First-principles data

PBEsol+D3 run on In3Al2PSb4(11-20) surface [R3m], 4.4-Å-thick slab finished: IP = 5.02 eV
HSE run on Ca2Cu3Ga [P63/mmc], neutral Ca vacancy defect, 36-atom simulation cell, with respect to the elemental phases (remark: doubtful: it includes the strain energy of another functional's geometry) finished: formation energy E_f = 0.95 eV
PET-OMat-S (machine-learned potential) run on LaRuNiAs2 [P4/nmm] finished: compression modulus = 128 GPa
BEEF-vdW run on SnGePt2O8 [Immm] finished: frequency of the highest optical mode at Γ in the computed cell = 743.4 1/cm
r2SCAN+rVV10 run on Zr2CoGa [P21/m] (remark: doubtful: it includes the strain energy of another functional's geometry) finished: enthalpy of formation = -0.45 eV atom⁻¹
r²SCAN run on LaAgIn5 [P4/mmm] finished: DOS within ~0.4 eV of EF = 0.423 states/eV per atom
HSE06+D3 run on Zr2Sn2S7Se [Pm], sheet, 2 layers finished: me* = 0.32 m_0
r2SCAN+rVV10 run on SnPtO4 [I41md] finished: volume = 11.4 Å³/atom